InGaZnO4 in the amorphous state, Ga atom (bonded to 4 O; 3.67 Å from the defect) at an O vacancy (charge 0; the missing O was bonded to 1 In and 3 Zn; nearest metals Zn at 1.6 Å, Zn at 1.8 Å, In at 1.9 Å, Zn at 2.5 Å and Ga at 3.3 Å) / HSE06 on r2SCAN geometries (remark: such values missed their lab check; a learned potential made the glass) / quadrupole coupling C_Q of ⁷¹Ga 13.2 MHz
Ga2O3 in the amorphous state, Ga atom (bonded to 5 O; 3.96 Å from the defect) at an O vacancy (charge +2; the missing O was bonded to 3 Ga; nearest metals Ga at 2.3 Å, Ga at 2.4 Å, Ga at 2.7 Å, Ga at 3.0 Å and Ga at 3.3 Å) / r2SCAN (remark: such values missed their lab check; a learned potential made the glass) / quadrupole coupling C_Q of ⁷¹Ga -21.3 MHz / field-gradient asymmetry η 0.59
amorphous multicomponent oxide with In, Ga and Zn cations in a mole ratio of 2:1:1, Ga atom (bonded to 4 O; 3.74 Å from the defect) at an O vacancy (charge 0; the missing O was bonded to 1 Ga and 2 Zn; nearest metals Ga at 1.6 Å, Zn at 1.6 Å, Zn at 2.8 Å, Zn at 3.0 Å and Zn at 3.3 Å) / HSE06 on r2SCAN geometries (remark: such values missed their lab check; a learned potential made the glass) / quadrupole coupling C_Q of ⁷¹Ga -7.9 MHz
amorphous multicomponent oxide with In, Ga and Zn cations in a mole ratio of 3:1:2, Ga atom (neighbours O at 1.82, 1.87 and 1.88 Å; H at 1.56 Å; nearest metal Zn at 2.91 Å; 1.56 Å from the defect) at interstitial H (charge -1; as H on metal; nearest metals Ga at 1.6 Å, Zn at 2.1 Å, In at 3.1 Å, Zn at 3.2 Å and In at 3.3 Å) / LAK on r2SCAN geometries (remark: such values missed their lab check; a learned potential made the glass; usually not the lowest form at this charge; includes a lasting rearrangement of the glass) / quadrupole coupling C_Q of ⁷¹Ga -27.8 MHz / field-gradient asymmetry η 0.06
amorphous multicomponent oxide with In, Ga and Zn cations in a mole ratio of 1:2:1, Ga atom (bonded to 4 O at 1.83 to 1.91 Å), defect-free quenched configuration #4 / LAK on r2SCAN geometries (remark: such values missed their lab check; a learned potential made the glass) / quadrupole coupling C_Q of ⁷¹Ga -18.0 MHz
amorphous multicomponent oxide with In, Ga and Zn cations in a mole ratio of 1:3:2, Ga atom (bonded to 4 O at 1.84 to 1.86 Å), defect-free quenched configuration #2 / LAK on r2SCAN geometries (remark: such values missed their lab check; a learned potential made the glass) / quadrupole coupling C_Q of ⁷¹Ga 13.4 MHz